1. rhombohedral P₂Sr₂Th (R3̄m, no. 166): DFT (PBE) energy of formation -1.2 eV per atom